Computed values

Q: What does DFT-HSE06 give for oxygen vacancy (V_O) close to the interface between amorphous Al2O3 and amorphous InGaZn4O7 (distance to interface 2 = 0.2 Å, in a-InGaZn4O7, nearest neighbors 1 × Al, 1 × In, 1 × Zn) (remark: one site in one model; the glass itself may hold the carrier; a lower structure may be missing; this method missed its lab check)?
A: The ε(+2/0) − E_VBM, a-InGaZn4O7 is 2.40 eV, the (+2/0) charge transition level below the CBM of amorphous InGaZn4O7 is 0.07 eV, the ε(+2/0) − E_VBM, a-Al2O3 is 2.51 eV and the (+2/0) charge transition level below the CBM of amorphous Al2O3 is 2.93 eV.

Task: estimate the ωB97X-D3(BJ) result for gaseous WH(O)(BH2O)Cl2.
Answer: dipole moment μ 1.96 D

Q: What does DFT-r2SCAN give for an O atom (bonded to 2 In and 1 Ga at 1.79 to 2.12 Å) in amorphous mixed oxide of indium, gallium and zinc in the atomic proportions 2:2:1 (non-defective cell, melt-quench realization 4) (remark: such values missed their lab check; a learned potential made the glass)?
A: The nuclear quadrupole coupling constant C_Q of ¹⁷O is 5.67 MHz and the quadrupole asymmetry parameter η is 0.43.

Q: What does rev-vdW-DF2 give for Mo(cyclo[CCHCHCHCHCH])(CO)3 adsorbed on Mo(110) precovered with 11.4 O per nm² (slab cell with a surface area of 1.75 nm²) (remark: the layer has a lower arrangement that the search missed)?
A: The total net Bader charge summed over the adsorbate atoms is 0.07 e, the Δφ on adsorption is -0.60 eV and the highest harmonic wavenumber of the adsorbate is 3116 cm-1.

Task: estimate the rev-vdW-DF2 result for N(CH3)3* dissociation to CH3N(CH2)CH3* + H* at the (111) surface of rhodium.
Answer: C–H distance in the transition state, breaking bond 1.47 Å, imaginary frequency of the transition state (magnitude, rigid slab) 958 cm-1, net Bader charge on the adsorbate in the activated complex 0.11 e and zero-point vibrational energy correction to the forward reaction barrier -0.16 eV

Task: estimate the transition-state theory with Eckart tunneling on ωB97M-V//ωB97X-D3(BJ) result for the gas-phase abstraction Ir(EtCp)(cod) + OH → Ir(cyclo[C(CHCH3)CHCHCHCH])(cod) + H2O (cod: 1,5-cyclooctadiene) (remark: not checked against measurements; overstated, as the saddle lies below the reactants).
Answer: log10 of the ratio of reaction rate to collision rate at 100 °C in the high-pressure limit -2.3, log10 of the ratio of reaction rate to collision rate at 200 °C in the high-pressure limit -2.7, log10 of the ratio of reaction rate to collision rate at 300 °C in the high-pressure limit -2.9 and log10 of the ratio of reaction rate to collision rate at 400 °C in the high-pressure limit -3.1

Task: estimate the HSE06 ΔSCF result for a Si atom (bonded to 4 O at 1.61 to 1.64 Å; 2.8 Å from the defect's centre; 5.1 Å into the amorphous SiO2 from the interface) at an O vacancy (charge +2; 4.0 Å into the amorphous SiO2 from the interface) in a stack of SiO2/4H-SiC(11-20) stack (remark: atoms' shifts narrowly missed their lab check; one small model of the interface; the frozen core made Si's shifts 12% too large in test molecules; includes this model's interface dipole).
Answer: Si 2p XPS chemical shift from the mean binding energy in the defect-free 4H-SiC interior 3.67 eV

Task: estimate the r2SCAN molecular dynamics result for a struck Mg lattice atom in magnesium oxide (MgO) (Fm-3m) (single 117 eV recoil event, 6 O nearest neighbours, 184-atom supercell at 0 K, initial velocity ~3° from [100] and 3° from the vector to one of those neighbours, aimed to miss the O atom 2.1 Å ahead by 0.1 Å).
Answer: instantaneous KE of the primary recoil (t = 384.12 fs) 0.56 eV

Task: estimate the DFT-r2SCAN result for a Zn atom (bonded to 4 O and 1 H; to 4 O without the defect; 1.86 Å from the defect) at interstitial H (charge -1; as H on metal; nearest metals In at 1.8 Å, Zn at 1.9 Å, In at 2.7 Å, Zn at 2.8 Å and Zn at 3.6 Å) in amorphous In-Ga-Zn oxide (In:Ga:Zn = 5:1:3) (remark: not checked against measurements; a learned potential made the glass; usually not the lowest form at this charge; without the cell's charged background, about 0.2 eV higher per unit of positive charge; with the core hole its sign may differ).
Answer: initial-state ΔBE(Zn 1s) vs. the Zn mean in the defect-free film -0.29 eV and initial-state zinc 1s core-electron binding energy minus that of the same atom without the defect -0.15 eV

Q: What does transition-state theory on HSE06-D3(BJ)//r2SCAN+rVV10 give for MoO2Cl2 adsorbed on a full inhibitor layer of dichlorodimethylsilane (bound by SiMe2Cl2 + H* → SiC2H6Cl* + HCl; 2.8 per nm²), less one molecule per cell, on OH-terminated amorphous SiO2 (4.1 OH nm⁻²) (in-plane cell area 1.45 nm²) (remark: not checked against measurements; one patch of a glass that a learned potential made; the slab has a lower form; with estimated vibrations)?
A: The activation energy of non-dissociative desorption at 400 °C (Arrhenius) is 0.80 eV, the log10 of the first-order rate constant for molecular desorption in s⁻¹ at 250 °C is 9.9, the log10 of the first-order rate constant for molecular desorption in s⁻¹ at 400 °C is 11.6 and the log10 of the first-order rate constant for molecular desorption in s⁻¹ at 550 °C is 12.7.

Task: estimate the B2GP-PLYP-D3(BJ)//ωB97X-D3(BJ) result for gaseous Ir(OMe)2 (name: dimethoxoiridium) (remark: not checked against measurements).
Answer: anion VDE 2.09 eV

Task: estimate the DFT-HSE06 result for Heusler Cu2ZrAl (Fm-3m) (remark: not checked against measurements).
Answer: ρλ at constant λ 12.5 ×10⁻¹⁶ Ω m²

Task: estimate the r2SCAN + Boltzmann transport with a constant mean free path result for scandium iron boride (ScFeB4) (Pbam) (r2SCAN cell and atomic positions, with b > a > c) (remark: this method missed its lab check).
Answer: apparent Hall density at T = 295 K based on the magnitude of the average RH 1.97 ×10²² cm⁻³ and Hall mobility per nanometre of carrier mean free path (T = 295 K) 1.31 cm2/V·s

Q: What does rev-vdW-DF2//r2SCAN+rVV10 give for the reaction Ru(dmbd)(CO)3 → Ru(dmbd)(CO)2* + CO* (Ru(dmbd)(CO)3 = tricarbonyl(2,3-dimethylbutadiene)ruthenium) at a full inhibitor layer of acetylacetone (enol) (bound by Hacac → C5H7O2* + ½ H2; 3.4 per nm²) on clean (100) surface of TiN (in-plane cell area 1.78 nm²) (remark: not checked against measurements; from a constrained structure, not a true saddle)?
A: The energy of the transition state with respect to the separated reactants is 3.63 eV and the ETS(inhibited) − ETS(uninhibited), each at its best site is 4.19 eV.

Q: What does DFT-r2SCAN give for a Ga atom (bonded to 5 O; 3.36 Å from the defect) at interstitial H (charge -1; as H on metal; nearest metals Ga at 1.5 Å, Ga at 2.7 Å, Ga at 2.9 Å, Ga at 3.1 Å and Ga at 3.4 Å) in Ga2O3 in the amorphous state (remark: such values missed their lab check; a learned potential made the glass; usually not the lowest form at this charge)?
A: The ⁷¹Ga NMR quadrupolar coupling parameter C_Q is -10.8 MHz and the quadrupole asymmetry parameter η is 0.88.

Q: What does DFT-r2SCAN give for an O atom (bonded to 1 In and 2 Zn; 3.48 Å from the defect) at an O vacancy holding two H (charge +2; as one H on metal and a hydroxyl; the missing O was bonded to 3 In; nearest metals In at 2.0 Å, In at 2.2 Å, In at 2.2 Å, Ga at 3.0 Å and Zn at 3.1 Å) in amorphous In-Ga-Zn oxide (In:Ga:Zn = 4:2:3) (remark: not checked against measurements; a learned potential made the glass; without the cell's charged background, about 0.2 eV higher per unit of positive charge; with the core hole its sign may differ)?
A: The initial-state ΔBE(O 1s) vs. the O mean in the defect-free film is 0.06 eV and the initial-state oxygen 1s core-electron binding energy minus that of the same atom without the defect is 0.25 eV.

Task: estimate the r2SCAN-D4//ωB97X-D3(BJ) result for the gas-phase dissociative electron attachment e⁻ + TeMe(NHMe) → TeMe + NHMe⁻ (remark: not checked against measurements).
Answer: thermodynamic threshold (T = 0 K) 1.48 eV

Task: estimate the RPBE ΔSCF on r2SCAN+rVV10 geometries result for a surface Ru atom (bonded to 6 Al and 4 Ru, and to F of the adsorbate; level with the adsorbate-free surface's top heavy atom) beside adsorbed atomic F on bare RuAl (110) substrate (1.00 nm⁻² coverage) (remark: its lab check passed, but had no case like this; its calibration, in a metal, may not carry over).
Answer: binding energy Eb of the ruthenium 3d5/2 level with respect to the Fermi energy after calibration to one experimental line 278.56 eV

Task: estimate the transition-state theory on RPBE with rev-vdW-DF2's prefactor result for an adsorbed Al monomer on clean TaN(100) (cubic, distorted) (remark: the same calculation in r2SCAN+rVV10 missed its lab check on barriers; a soft, vacancy-free slab, unlike the real crystal).
Answer: single-path hopping rate in the second most favourable direction at 25 °C 2.9 s⁻¹, single-path hopping rate in the second most favourable direction at 100 °C 800 s⁻¹, single-path hopping rate in the second most favourable direction at 250 °C 480000 s⁻¹ and single-path hopping rate in the second most favourable direction at 400 °C 1.7e+07 s⁻¹

Q: What does r2SCAN+rVV10 give for the band of the skeletal bend at N bonded to two C and Hf (mixed with the skeletal bend at Hf bonded to three N and Si; 3 modes per cell) at the reacting site after the step Si-H* + Hf(NEtMe)4 → Si-Hf(NEtMe)3* + HNEtMe on (111) face of silicon with one hydrogen atom chemisorbed on each outermost atom (1.2 nm² per periodic cell) (remark: the product may have lower forms)?
A: The harmonic frequency ω of the band's lowest-frequency mode is 415 cm-1 and the highest harmonic normal-mode frequency within the band is 423 cm-1.

Q: What does harmonic transition-state theory on r2SCAN+rVV10//rev-vdW-DF2 give for CH3CH2CH3_ad → CH3CH2CH2_ad + H_ad on Al-terminated γ-TiAl (110) (remark: the same calculation in rev-vdW-DF2 missed its lab check on barriers; a lower minimum than the products' lies just after the saddle; the slab's lower magnetic state isn't used)?
A: The log10 of the reverse rate constant in s⁻¹ at 300 °C, per site at unit coverages is 1.7.

Q: What does DD-PBE0 + transition-state theory with r2SCAN prefactors give for hydrogen interstitial defect in amorphous In-Ga-Zn oxide of metal composition In:Ga:Zn = 2:3:1 (sample average) (remark: a learned potential made the glass; the activation energy is too high, to judge by measurements)?
A: The log10 D_eff [cm²/s] (T = 100 °C, EF = CBM, trapping at q = -1) is -20.5, the log10 D_eff [cm²/s] (T = 200 °C, EF = CBM, trapping at q = -1) is -16.5, the log10 D_eff [cm²/s] (T = 300 °C, EF = CBM, trapping at q = -1) is -13.9 and the log10 D_eff [cm²/s] (T = 400 °C, EF = CBM, trapping at q = -1) is -12.0.

Q: What does ωB97X-D3(BJ) give for gaseous GeMe3(NH2)⁺ (doublet, cation of: aminotrimethylgermane)?
A: The Hirshfeld charge of the germanium atom is 0.52 e, the least positive Hirshfeld charge on one methyl ligand is 0.02 e, the maximum Hirshfeld charge on a single methyl ligand is 0.03 e, the net Hirshfeld charge on the amido (NH2) group is 0.40 e, the Ge Hirshfeld spin population is 0.03 and the lowest spin population on any one methyl ligand from Hirshfeld analysis is 0.01.

Q: What does PBEsol ΔSCF on r2SCAN+rVV10 geometries give for a C atom (bonded to 3 H and N; C-N 1.45 Å; one of 4 alike) of intact adsorbed Sn(NMe2)4 on bare Ru(0001) (coverage 0.99 per nm²) (remark: its lab check passed, but had no case like this; partly dissociated, with a bond stretched by over 18%; at best metastable, as a reacted form is lower)?
A: The binding energy Eb of the carbon 1s level with respect to the Fermi energy after calibration to one experimental line is 284.75 eV.

Q: What does DFT-r2SCAN give for a vacant Re site in Al6Re intermetallic (Cmcm)?
A: The defect relaxation volume (224-site supercell) is -6.2 Å3 and the vacancy-to-nearest-Al distance is 2.41 Å.

Task: estimate the scalar-relativistic r2SCAN result for an isolated neutral Zn–Cd atom pair (lowest electronic state found, unrestricted calculation).
Answer: ⟨S²⟩ value at R = 0.35 Å 0.00, ⟨S²⟩ value at R = 0.4 Å 0.00, ⟨S²⟩ value at R = 0.45 Å 0.00, ⟨S²⟩ value at R = 0.5 Å 2.01, ⟨S²⟩ value at R = 0.6 Å 2.01 and ⟨S²⟩ value at R = 0.7 Å 2.01

Q: What does rev-vdW-DF2 give for the band of the antisymmetric Zn-F stretch of F bonded to two Zn (mixed with the antisymmetric Zn-O stretch of O bonded to four Zn; the lower in wavenumber of 2 such; 4 modes per cell) on fluorinated wurtzite ZnO(10-10), with 11.9 F per nm² (1.3 nm² per periodic cell)?
A: The mean internuclear distance r of the bonds taking part in the stretch is 1.953 Å.

Task: estimate the r2SCAN ΔSCF on r2SCAN+rVV10 geometries result for a surface O atom (bonded to H and Ga, and to Ta of the adsorbate; 0.3 Å below the adsorbate-free surface's top heavy atom) beside the adsorbed product of the step O-TaCl4* + H2O → O-TaCl3(OH)* + HCl (earlier: TaCl5 binds at O-H and loses Cl as HCl) on amorphous InGaZnO4 with a surface OH density of 6.9 nm⁻² (0.86 nm⁻² coverage) (remark: its lab check passed, but had no case like this; one small patch, and a learned potential made the glass; the surface is metastable, as it has a lower form; the product may have lower forms).
Answer: O 1s BE (vs. E_vac of the adsorbate-free surface, one-point calibration to experiment) 537.66 eV, ΔBE(O 1s) vs. the substrate peak 3.11 eV, initial-state contribution to the O 1s core-level shift relative to the substrate peak 1.86 eV and O 1s final-state shift vs. the substrate line 1.25 eV

Q: What does PBEsol on rescaled r2SCAN geometries (VASP) give for substitutional Zn on the Al site at the (111) intrinsic stacking fault in aluminum phosphide (AlP) (F-43m) (charge state -1) (remark: not checked against measurements; uncertain by about 0.005 eV from the potential step across the fault)?
A: The dopant segregation energy at the site closest to the fault plane, taken from the side of the polar fault with the lower dopant energy, negative values meaning segregation is favored is 0.036 eV and the dopant segregation energy at the most favorable site near the fault, taken from the side of the polar fault with the lower dopant energy, negative values meaning segregation is favored is -0.003 eV.

Q: What does PW6B95-D3(BJ)//ωB97X-D3(BJ) give for the product complex of the gas-phase ligand exchange GeCl4 + AlH3 → GeHCl3 + AlH2Cl (singlet) (remark: not checked against measurements)?
A: The enthalpy relative to the separated reactants at 298 K is -141.4 kJ mol⁻¹.

Q: What does rev-vdW-DF2//r2SCAN+rVV10 give for the reaction C3H9OSi* + H2 → C3H10OSi + H* at a full inhibitor layer of (dimethylamino)trimethylsilane (bound by SiMe3(NMe2) + H* → SiC3H9* + C2H7N; 3.0 per nm²) on hydroxylated monoclinic ZrO2(-111), with 4.5 bridging OH per nm² (1.33 nm² cell) (remark: r2SCAN+rVV10 missed its lab check on layers' densities and losses)?
A: The energy of the adsorbed products relative to the separated reactants is 1.00 eV, the reaction energy including product desorption, relative to the separated reactants is 1.94 eV and the energy of desorption of the volatile product is 0.94 eV.

Task: estimate the transition-state theory on HSE06-D3(BJ)//r2SCAN+rVV10 result for the reaction O-H* + Ru(tmm)(CO)3 → O-Ru(CO)3(tmm·H)* (Ru(tmm)(CO)3 = tricarbonyl(trimethylenemethane)ruthenium) at a full inhibitor layer of butylphosphonic acid (bound by BuPO3H2 + OH* → PC4H10O3* + H2O; 3.4 per nm²) on amorphous TiO2 with 4.1 OH per nm² (1.46 nm² cell, gas at 10 Pa) (remark: not checked against measurements; from a constrained structure, not a true saddle; one patch of a glass that a learned potential made; with estimated vibrations).
Answer: base-10 logarithm of the unimolecular rate constant from the adsorbed state in s⁻¹ at 250 °C -44.6